| Crystal | Symmetry | System | Theory | Remark | Result | experimental value |
|---|---|---|---|---|---|---|
| LiRuF6 | P312 | -1.2% biaxial strain in the (0001) plane | HSE06 | - | maximum local spin moment 1.891 μB; ΔE vs. the undeformed cell 0.670 meV atom⁻¹; mean in-plane stress σ∥ (positive = tensile) -0.795 GPa | - |
| NbCuNi₆ | Cmmm, No. 65 | - | r²SCAN | - | average volume per atom 11.4 Å3/atom | - |
| ordered Cs₀.₅Rb₁.₅Te | P4̄m2, No. 115 | - | SevenNet-l3i5+D3(BJ) (machine-learned potential) | without LO-TO splitting | maximum zone-center phonon frequency (no LO-TO splitting) 83 1/cm | - |
| ordered InP₀.₆Sb₀.₄ | I4̄m2, No. 119 | - | PBEsol | - | E_form -0.10 eV atom⁻¹ | - |
| Sc2AsN | P4/mmm | - | PET-OMAD-S (machine-learned potential) | doubtful: the cell and its end members may not have kept one structure | formation energy referenced to the Fm3̄m phases of ScN and ScAs 553.4 meV atom⁻¹ | - |
| PbCdSe₂ | R3̄m, No. 166 | - | PET-MAD-S 1.6 (machine-learned potential) | - | average volume per atom 26.1 Å3/atom | - |
| ScInSnAl | P1̄, No. 2 | - | rev-vdW-DF2 | - | D(E) averaged from about 0.4 eV below to about 0.4 eV above EF 0.458 states/eV per atom | - |
| hexagonal FeGe | P6/mmm | -3.6% uniaxial strain along [1-100] | rev-vdW-DF2 | - | D(E) averaged from about 0.2 eV below to about 0.2 eV above EF 0.831 states/eV per atom; spin polarization near the Fermi level -53.19 %; maximum local spin moment 1.617 μB | unstrained FeGe (hexagonal, P6/mmm): ordered moment = 1.67 μB (for Fe, 4.2 K) |
| CsRb₂InBr₂Cl₂ | P2/m, No. 10 | - | PBEsol | - | G_Hill 6.78 GPa; aggregate Young's modulus Y (VRH) 17.83 GPa; Γ-point frequency of the computational cell's topmost phonon branch 125.2 1/cm; Poisson's ratio (Voigt–Reuss–Hill average) 0.314; isotropic aggregate VP 2.662 km s⁻¹; shear sound speed (polycrystalline) 1.385 km s⁻¹ | - |
| LaScCu₂ | P4/mmm, No. 123 | keeping the LaScZn₂ lattice | r²SCAN | without LO-TO splitting | maximum zone-center phonon frequency (no LO-TO splitting) 175 1/cm | - |
| In2GaAlSb4 | Pmm2 | - | PBEsol | - | E_form -0.07 eV atom⁻¹ | - |
| Ac₂SeSBr₂ | P4̄m2, No. 115 | - | PBEsol | - | B0 48 GPa | - |
| TiNbAl | P63/mmc | +3.6% shear strain between [11-20] and [1-100] | MACE-MPA-0 (machine-learned potential) | - | ΔE vs. the undeformed cell 4.947 meV atom⁻¹; τ_shear 2.617 GPa | - |
| nickel gallium sulfide | I4̄, No. 82 | - | MACE-MPA-0 (machine-learned potential) | - | G_Hill 17.49 GPa; aggregate Young's modulus Y (VRH) 45.40 GPa; elastic modulus C11 45.21 GPa; elastic modulus C12 30.83 GPa; elastic modulus C13 31.79 GPa; elastic modulus C33 62.47 GPa | - |
| AgAlSiS₄ | I4̄, No. 82 | - | MACE-MPA-0 (machine-learned potential) | without LO-TO splitting | maximum zone-center phonon frequency (no LO-TO splitting) 488 1/cm | - |
| ordered Si₀.₅Ge₀.₂₅Sn₀.₂₅ | Fmm2, No. 42 | +1.5% [001] uniaxial strain | r²SCAN | - | lattice parameter a 4.040 Å; cell length b 9.649 Å; c-axis lattice parameter 10.49 Å; theoretical density 4.020 g/cc; average nearest-neighbor distance ⟨dNN⟩ 2.452 Å; shortest bond length from Ge to its first coordination sphere 2.432 Å | - |
| MgGePAs | R3m | - | PET-OMat-S (machine-learned potential) | - | E_form -0.23 eV atom⁻¹ | - |
| B1 barium oxide | - | +2.4% [001] uniaxial strain | PBEsol | - | theoretical electronic band gap 1.79 eV | unstrained BaO (Fm-3m): band gap = 4.2 eV (single crystal) |
| BaSr5Si2O10 | Fmm2 | - | PBEsol | - | theoretical electronic band gap 3.57 eV | - |
| Ba₃Zn₃SbAs₂H₃ | R3, No. 146 | - | TM | doubtful: the cell isn't fully relaxed | E_form -0.74 eV atom⁻¹ | - |
| W₂Cr₃Fe | Amm2, No. 38 | - | MACE-MPA-0 (machine-learned potential) | without LO-TO splitting | maximum zone-center phonon frequency (no LO-TO splitting) 269 1/cm | - |
| Ag₂ZnSiS₄ | I4̄, No. 82 | - | SevenNet-0 (machine-learned potential) | - | E_form -0.49 eV atom⁻¹ | - |
| IrCu | R3̄m, No. 166 | - | BEEF-vdW | - | ρλ perpendicular to the c-axis 5.233 10⁻¹⁶ Ω m²; product of resistivity and electron mean free path along the c direction 6.914 10⁻¹⁶ Ω m² | - |
| NaCsTe | F4̄3m, No. 216 | - | HSE12s | - | theoretical Eg^dir 2.580 eV | - |